First-principles data

formula & system & theory & remark & activation barrier (from the molecule's lowest state beside the bond) [eV] \\
\hline
vitreous HfO$_2$ & reaction Hf-O + H2S → Hf-SH + H-O of one molecule with one Hf-O bond, at the bond with the most stable TS found & r2SCAN+rVV10 & barely checked against measurements; a learned potential made the glass; probably about 0.2 eV too low, to judge by coupled cluster on molecules; the search is unsure in glasses with a metal; the molecule may have easier ways to react; the attacked bond doesn't fully break; a higher saddle may lie on the way & 0.88 \\